Computed values

[r2SCAN+rVV10] Sr/Zr co-doped zinc-blende GaN (8.33% Sr and 8.33% Zr, as fractions of cation sites), fully relaxed Ga₄₀Sr₄Zr₄N₄₈ supercell, one special quasi-random structure (remark: not checked against measurements): unit-cell edge length a = 4.609 Å
[r2SCAN+rVV10] rock salt AlN with Mg on 16.7% of the cation sites and V on 8.33% of the cation sites, stress-free, one quasi-random Al36Mg8V4N48 cell (remark: not checked against measurements): unit-cell edge length a = 4.093 Å
[r2SCAN] YRu2Ge2 (I4/mmm): lattice parameter along the a axis = 4.242 Å, lattice constant c = 9.803 Å; vs lab value: a = 4.225, c = 9.837 Å (CeAl2Ga2 type)
[r2SCAN] PtAg₃ (Pm3̄m): lattice parameter along the a axis = 4.052 Å